## In2GaAlSb4 (R3m), neutral In-on-Sb antisite (next to 1 Ga and 3 In), 32-atom cell, from the pure elements
MACE-MPA-0 (machine-learned potential) results
formation energy: 0.96 eV

## ordered Ta0.5Nb0.5Al3 (C2/m), neutral missing Al atom (next to 8 Al, 3 Nb and 1 Ta), 24-atom cell, from the pure elements
DFT-LDA results
remark: doubtful: it includes the strain energy of another functional's geometry
formation energy: 2.96 eV

## B4Mo (Immm), neutral native B interstitial, 25-atom cell, Mo-rich
r2SCAN meta-GGA results
remark: doubtful: it includes the strain energy of another functional's geometry
formation energy: 3.02 eV

## ordered In0.75Ga0.25Te0.5Se0.5 (P3m1), neutral missing Te atom (next to 3 Ga), 32-atom cell, from the pure elements
PBE+D3(BJ) results
formation energy: 2.59 eV

## ordered AlTe0.25Se0.25S0.5, neutral missing S atom (site 2 of 2) in a sheet, 32-atom cell, from the pure elements
DFT (PBEsol) results
formation energy: 2.98 eV

## TiSnS4 (P-3m1), neutral Sn vacancy, 24-atom cell, from the pure elements
TPSS results
remark: doubtful: it includes the strain energy of another functional's geometry
formation energy: 3.34 eV

## ordered W0.5Mo0.5STe (P-6m2), neutral missing W atom, under -1.6% of biaxial strain in the (0001) plane (on the ordered crystal's own axes), 24-atom cell, from the pure elements
r2SCAN+rVV10 results
formation energy: 2.22 eV

## ordered CdS0.5Se0.5 (P-4m2), neutral S on the Se site, 32-atom cell, from the pure elements
r2SCAN+rVV10 results
formation energy: -0.23 eV